## bixbyite In2O3 (Ia-3), Sc on In's site, charge +1, spin 1/2, on the In site with 6 O at a mean 2.19 Å, about C1 symmetry, nucleus: In with 6 O at 2.13 to 2.30 Å, 4.87 Å from the atom with the most spin
PBEsol on HSE06 geometries results
¹¹⁵In nuclear quadrupole coupling constant: -93.7 MHz
spin-up minus spin-down electron count in the atom's Voronoi cell: 0.001 electrons

## InGaZnO4 (P2/m), vacancy of In, Ga and Zn ordered in rows, charge 0, spin 1/2, on the In site with 6 O at a mean 2.19 Å, about C1 symmetry, nucleus: In with 6 O at 2.08 to 2.41 Å, 2.41 Å from the atom with the most spin
DD-PBE0 on HSE06 geometries results
remark: the state is in doubt
¹¹⁵In nuclear quadrupole coupling constant: 233 MHz
spin-up minus spin-down electron count in the atom's Voronoi cell: -0.001 electrons